Computed values

We ran PET-OMat-S (machine-learned potential) on monoclinic VHf₂SeS₅ (space group Cm) (remark: doubtful: it includes the strain energy of another functional's geometry) and found that its excess enthalpy over a mechanical mixture of P3̄1m VHf₂Se₆ and P3̄1m VHf₂S₆ is 2.113 meV per atom.